rev-vdW-DF2 with HSE06 band edges run on tetragonal BaTiO₃ (P4mm, No. 99), Ta on the Ti site (Ta_Ti), Δμi = 0 for all elements, relative to the elemental phases (remark: the perfect host is probably unstable at 0 K; not checked against measurements) finished: ΔHf (EF = E_VBM + Eg/2) = -0.72 eV, ground-state defect charge for EF − EV = Eg/2 = 1 e